{"formula": "free-standing (001) slab of monoclinic (P21/c) ZrO₂ with 6 cation layers", "case": "(2×1) surface supercell, unpassivated, 1 La_Zr + 1 F_O per 54 Å², dopants in the top cation layer", "xc": "PBEsol on r2SCAN+rVV10 geometries", "remark": "the same calculation in r2SCAN+rVV10 missed its lab check", "segregation energy E_seg relative to the centre of the film (negative if favourable) [eV per La]": -1.612}